We ran HSE on Ba2RuFeO6 (space group Fm-3m, No. 225) and found that its largest single-site spin moment (m_max) is 4.171 Bohr magnetons.